Calculated properties

[r2SCAN+rVV10] glassy Na2Si2O5, one N2 molecule, solute at rest in its lowest-energy site in one amorphous cell, centred 2.85 Å from the nearest atom of the solute-free host, minimum solute–host separation r(N–Na) = 2.45 Å (remark: a learned potential made the glass): net molecular charge (Bader) = -0.05 e, internuclear distance of the molecule's bond = 1.112 Å, maximum displacement magnitude among the glass matrix atoms = 0.14 Å, deformation energy of the glass = 0.05 eV